Within PBEsol, a tetragonal PtNi₃(1 1 0) slab in P4/mmm (slab thickness = 7.4 Å) is found to have a magnetic moment per atom of 0.58 μ_B/atom.